Computed values

PBE gives LaScRu4 intermetallic (P-3m1, no. 164) an average volume per atom of 17.7 Å^3/atom. r²SCAN predicts that BaAl2 intermetallic (P4/nmm, no. 129) has a density ρ of 3.61 g/cc, a decomposition energy (negative if stable) of 6 meV atom⁻¹, an E_coh of 3.36 eV/atom and a DOS at the Fermi level of 0.24 per eV per atom. vdW-DF3-opt2 predicts that LaThI6 (R3) has a largest atom-resolved magnetic moment of 0.23 μB, a magnetisation μ0M of 0.03 T and a Fermi-level spin polarization magnitude of 74 %. r²SCAN predicts that D022 MoNi3 (I4/mmm, no. 139) has a formation enthalpy of -0.03 eV/atom. r2SCAN+rVV10 gives palladium lead germanide (Pd2Pb2Ge) (Pnnm, no. 58) an average volume per atom of 21.0 Å^3/atom. G₀W₀@r2SCAN, before the exciton predicts that lithium lead bromide (LiPbBr3) (R3c, no. 161) has a one-shot GW bandgap before subtracting the exciton binding energy of 5.18 eV. Our DFT code (PBEsol) gives Si: silicon with 1 Ga added and 3 Si removed, structure bd677c a relative energy (starting structure = 0) of 0.27 eV. HSE (33% exact exchange) defect energies in mass action predicts that lithium-doped SnS with a dopant concentration of 10^18.32 cm⁻³, annealed at 250 °C after growth at 350 °C, an anion share of 1 and a hydrogen partial pressure of 10^−2 bar (remark: hydrogen from H2 or its compound with the anion, whichever gives it the lower chemical potential; an upper limit) has a log10 of the number of compensating elementary charges per cm³ of 12. band-to-band tunnelling in the simulated diode, from HSE06-matched PBE bands gives a layer of Al3InP4 0.7 micrometers thick with 3 × 10¹⁶ dopants per cubic centimeter (remark: an upper limit) a log₁₀ J_tun at breakdown of -20 A/cm². VASP (PBEsol) gives ZrC (B1) at C richness 0.4 a proportion of {100} facets of 83.0 %, an average electronic work function (EWF) of 4.19 eV, a scatter in the work function φ of 137 meV and a mean surface stress of 2.48 N/m. PBE gives L12 LaPb3 a formation enthalpy of -0.44 eV/atom. In experiments on it, the formation enthalpy is -206 kJ/mol (AuCu3 type, 298 K, calorimetry). RPBE gives the (210) surface of B2 CoGa (Pm-3m) a ΔE_H (RPBE) of -0.52 eV, a ΔE_S (RPBE) of -1.58 eV and a ΔE_H* − ΔE_S* (RPBE) of 1.06 eV. Our DFT code (PBE-D4) predicts that Mg ZIF with CH3 at position 2 and Cl at 4 and 5 has a bulk modulus under hydrostatic strain of 9.25 GPa, an εs of 2.26 and a largest cavity diameter (LCD) of 9.84 Å. r2SCAN+rVV10 gives BaThPt2 intermetallic (Pmmn, no. 59) a net spin moment of 0.00 μB/atom. r2SCAN+rVV10 predicts that the (01-12) surface of rhombohedral CaO4U has an E_vac − E_VBM of 6.85 eV. r²SCAN predicts that CHfLu3N3 (R3m, no. 160) has an average volume per atom of 13.1 Å^3/atom.